Simulation summary

formula, symmetry, case, functional, remark, result
hafnium tantalum niobium carbide HfTa2Nb2C5, "Cm, #8", (001)-plane biaxial strain: +1.6%, DFT-PBEsol, -, length of lattice vector a 9.932 Å; b 4.536 Å; unit-cell parameter c 7.122 Å; volumetric mass density 11.39 g/cc; average nearest-neighbor distance 2.226 Å; minimum first-shell distance around Nb 2.219 Å
cadmium nickel vanadium oxide CdNiV2O6, "P1, #1", -, PBE+U, -, length of lattice vector a 5.104 Å; b 5.217 Å; unit-cell parameter c 5.616 Å
La4PdNiO8, C2/m, -, DFT-PBE, not the ground state, length of lattice vector a 13.42 Å; b 3.934 Å; unit-cell parameter c 8.115 Å; volumetric mass density 6.682 g/cc; average nearest-neighbor distance 2.144 Å; cell angle beta (conventional cell) 100.2 degrees
lutetium cobalt boride LuCo2B, "P6222, #180", -, DFT-PBE, -, length of lattice vector a 5.064 Å; unit-cell parameter c 6.874 Å
lead strontium niobium oxide PbSrNb2O6, "P4/mmm, #123", (001)-plane biaxial strain: -2.4%, DFT-r2SCAN, -, length of lattice vector a 3.946 Å; unit-cell parameter c 8.255 Å; volumetric mass density 7.450 g/cc; average nearest-neighbor distance 2.155 Å; minimum first-shell distance around Pb 2.790 Å; longest Pb bond length in the first coordination shell 2.897 Å
Rh-Co compound RhCo3, "Pm-3m, #221", -, DFT-PBE, -, length of lattice vector a 3.623 Å; volumetric mass density 9.768 g/cc; average nearest-neighbor distance 2.562 Å
thallium manganese iron oxide TlMn3Fe4O12, "C2/m, #12", -, PBE+U, -, length of lattice vector a 10.65 Å; b 7.564 Å; unit-cell parameter c 7.528 Å; cell angle beta (conventional cell) 134.8 degrees
ordered In0.75Ga0.125Al0.125N, "P3m1, #156", (0001)-plane biaxial strain: -1.5%, DFT (LDA), -, length of lattice vector a 6.707 Å; unit-cell parameter c 5.585 Å; volumetric mass density 6.851 g/cc; average nearest-neighbor distance 1.980 Å; minimum first-shell distance around Al 1.872 Å; longest Al bond length in the first coordination shell 1.892 Å
Co4MnC2P, I4/mcm, -, DFT-PBE, -, length of lattice vector a 5.147 Å; unit-cell parameter c 11.22 Å
ordered Sc0.75Al0.25N, "Pm, #6", -, DFT-PBE, -, length of lattice vector a 4.524 Å; b 3.579 Å; unit-cell parameter c 6.322 Å; volumetric mass density 3.534 g/cc; average nearest-neighbor distance 2.043 Å; cell angle beta (conventional cell) 90.04 degrees
Zn3S2Te, "I-4m2, #119", (001)-plane biaxial strain: -1.5%, DFT-PBE, -, length of lattice vector a 3.976 Å; unit-cell parameter c 17.26 Å; volumetric mass density 4.721 g/cc; average nearest-neighbor distance 2.420 Å; minimum first-shell distance around Zn 2.382 Å; longest Zn bond length in the first coordination shell 2.607 Å
ordered CsI0.75Br0.25, "Im-3m, #229", P = 3 GPa, DFT-PBE, -, length of lattice vector a 8.677 Å; volumetric mass density 5.044 g/cc; average nearest-neighbor distance 3.757 Å; minimum first-shell distance around Br 3.757 Å; longest Br bond length in the first coordination shell 3.757 Å; relative volume change -16.68 %